DFT results

r²SCAN gives the Σ3 (112)[1-10] symmetric tilt grain boundary in bcc W (remark: not checked against measurements) a work of separation of 6.65 J/m².